Computed values

Compound & System & Functional & Remark & Infrared intensity (per cell, field normal to the surface) [km/mol] \\
\hline
SiO2(101) (α-cristobalite, 4.9 single silanols/nm²) & band of the torsion of OH bonded to Si (mixed with the bend of OH bonded to Hf and Zr; one mode per cell) at the reacting site after the step Zr-O-H* + HfCl4 → Zr-O-HfCl3* + HCl (earlier: ZrCl4 binds at O-H and loses Cl as HCl, then H2O replaces the grafted group's Cl with OH, releasing HCl (three times)), 1.6 nm² supercell & rev-vdW-DF2 & not checked against measurements; the product may have lower forms; less sure, as it couples to atoms that were held & 2.5 \\